Computed values

NbPBr [P-6m2, no. 187], +0.75% biaxial strain parallel to (0001) / PBE+D3(BJ) / strain-induced change in total energy 0.713 meV per atom / mean in-plane stress (negative in compression) 0.707 GPa